First-principles data

Q: What does r²SCAN give for Ba₂ZnTe₂F₂ (P4̄m2)?
A: The ΔHf is -2.56 eV per atom.

Q: What does PET-MAD-S 1.6 (machine-learned potential) give for Rb2Na2HgAs2 (R-3m)?
A: The ΔHf is -0.49 eV per atom.

Q: What does PBEsol give for Mg₄InGaAs₂N₈ (Pm)?
A: The ΔHf is -0.49 eV per atom.

Task: estimate the SevenNet-0 (machine-learned potential) result for SrLa₂S₂H₄ (I4/mmm).
Answer: ΔHf -1.25 eV per atom

Q: What does r²SCAN give for MgZnCdSe₂Te (Cm)?
A: The ΔHf is -0.86 eV per atom.

Q: What does HSE06 give for LiRhSe₂ (R3̄m)?
A: The ΔHf is -0.89 eV per atom.

Q: What does optB86b-vdW give for Mo4Ir3Pt (Cmm2)?
A: The ΔHf is -0.36 eV per atom.

Task: estimate the r2SCAN+D3(BJ)-ATM result for Zn₆S₅Se (R3m) (remark: doubtful: it includes the strain energy of another functional's geometry).
Answer: ΔHf -0.99 eV per atom

Q: What does HSE06 give for PdNi₂AgCu₂ (Cmmm) (remark: doubtful)?
A: The ΔHf is 0.20 eV per atom.

Q: What does PBEsol give for Cu4Si (Im-3m)?
A: The ΔHf is 0.27 eV per atom.

Q: What does SOGGA give for WAg₂Ni (P4/mmm)?
A: The ΔHf is 0.76 eV per atom.

Q: What does GAM give for Y₂Se₂Te (Immm)?
A: The ΔHf is -1.29 eV per atom.

Task: estimate the r²SCAN result for Au₄SnSiS₆ (Cm).
Answer: ΔHf -0.33 eV per atom

Q: What does r²SCAN give for RhNiCuIn (F4̄3m)?
A: The ΔHf is -0.15 eV per atom.

Q: What does r²SCAN give for Zr2TaRh9 (P-3m1)?
A: The ΔHf is -0.72 eV per atom.

Q: What does MACE-MPA-0+D3(BJ) (machine-learned potential) give for TiSi2C3 (I-4m2)?
A: The ΔHf is -0.12 eV per atom.